Calculated properties

orthorhombic BaPbFeNbO6 [Pmn2_1] by r²SCAN → cell volume per atom 13.2 Å^3/atom
monoclinic Cu2CdSiTeS3 [Cm] by r²SCAN → max. principal κ_L (300 K, BTE, r2SCAN) 3.77 W/(m·K)
cubic Ag2Se [I4_132] by HSE06 → theoretical direct band gap 0.57 eV [experiment: Ag2Se (P212121): band gap 0.08 eV (293 K)]
tetragonal ScTaO4 [I-4m2] by HSE06 → theoretical direct band gap 4.56 eV
rhombohedral LiHf2Co2CuSn2 [R3m], (01-15)-oriented surface, spin polarisation off by r²SCAN (remark: may be polar) → surface formation energy 1.73 J/m²
monoclinic Y5TaMo2O16 [P2/c], temperature: 300 by Boltzmann equation in r2SCAN → orientationally averaged κ_lat at room temperature from r2SCAN 2.21 W/(m·K), lattice thermal conductivity along the least conductive direction at room temperature (BTE, r2SCAN) 1.72 W/(m·K), highest-to-lowest directional ratio of lattice thermal conductivity κ_l at room temperature obtained by solving the BTE with r2SCAN force constants 1.70, mean relative phonon linewidth at room temperature (r2SCAN) 2.9 %, wave-like tunneling fraction of the lattice thermal conductivity at room temperature from the Boltzmann transport equation with r2SCAN 30.00 %
tetragonal RuSb2O6 [P4_2/mnm], (001)-oriented surface by r²SCAN → electron work function 4.63 eV
hexagonal Hf2NiAs2 [P6_3/mmc] by r²SCAN → total magnetic moment per atom 0.00 μB/atom